MoP [P-6m2], Ga migration by the vacancy mechanism, on Mo's site, paired with a vacancy of Mo / r2SCAN meta-GGA (remark: this method missed its lab check; a structure wasn't relaxed in its final electronic state) / activation energy of diffusion at a fixed vacancy concentration 3.31 eV
WC [P-6m2], Ga migration by the vacancy mechanism, on C's site, paired with a vacancy of C / RPBE on r2SCAN geometries (remark: the same calculation in r2SCAN missed its lab check) / activation energy of diffusion at a fixed vacancy concentration 2.76 eV
IrAl [#221], vacancy-mediated vanadium diffusion, replacing aluminum, with an aluminum-site vacancy as its partner / PBEsol on r2SCAN geometries (remark: the same calculation in r2SCAN missed its lab check) / activation energy of diffusion at a fixed vacancy concentration 3.34 eV
HfN [#225], vacancy-mediated Be diffusion, replacing hafnium, with a hafnium-site vacancy as its partner / r2SCAN meta-GGA (remark: this method missed its lab check) / activation energy of diffusion at a fixed vacancy concentration 3.20 eV
ZrSi2 [#63], vacancy-mediated In diffusion, on Si's site, paired with a Si vacancy, axes c < a < b / optB86b-vdW on r2SCAN geometries (remark: the same calculation in r2SCAN missed its lab check) / activation energy of diffusion at a fixed vacancy concentration 1.02 eV
RhAl [#221], vacancy-mediated In diffusion, replacing aluminum, with an aluminum-site vacancy as its partner / PBEsol on r2SCAN geometries (remark: the same calculation in r2SCAN missed its lab check) / activation energy of diffusion at a fixed vacancy concentration 2.02 eV
Ta2AlC [#194], vacancy-mediated K diffusion, replacing aluminum, with an aluminum-site vacancy as its partner / RPBE on r2SCAN geometries (remark: the same calculation in r2SCAN missed its lab check) / activation energy of diffusion at a fixed vacancy concentration 0.49 eV
V2AlC [#194], vacancy-mediated In diffusion, replacing aluminum, with an aluminum-site vacancy as its partner / optB86b-vdW on r2SCAN geometries (remark: the same calculation in r2SCAN missed its lab check) / activation energy of diffusion at a fixed vacancy concentration 0.58 eV
ZrC [Fm-3m], Ir migration by the vacancy mechanism, on Zr's site, paired with a vacancy of Zr / optB86b-vdW on r2SCAN geometries (remark: the same calculation in r2SCAN missed its lab check; a lower path may be missing) / activation energy of diffusion at a fixed vacancy concentration 3.25 eV
Ru2Al3 [#139], vacancy-mediated Re diffusion, replacing ruthenium, with a ruthenium-site vacancy as its partner / optB86b-vdW on r2SCAN geometries (remark: the same calculation in r2SCAN missed its lab check) / activation energy of diffusion at a fixed vacancy concentration 2.64 eV
RuSi [#221], vacancy-mediated Ti diffusion, replacing ruthenium, with a ruthenium-site vacancy as its partner / RPBE on r2SCAN geometries (remark: the same calculation in r2SCAN missed its lab check; an upper bound; sensitive to the numerical settings) / activation energy of diffusion at a fixed vacancy concentration 3.19 eV
Ti2AlN [P63/mmc], In migration by the vacancy mechanism, on Al's site, paired with a vacancy of Al / optB86b-vdW on r2SCAN geometries (remark: the same calculation in r2SCAN missed its lab check) / activation energy of diffusion at a fixed vacancy concentration 0.57 eV